Computed values

Q: What does RPBE on rescaled r2SCAN geometries give for the Ti_Rh-H_i pair in Rh in Fm$\bar{3}$m (cell with 108 lattice sites, defect–defect distance 2.07 Å, 4 bridging host atoms, H 5-fold coordinated to Rh) (remark: not checked against measurements)?
A: The binding energy (positive if they attract) is 0.024 eV.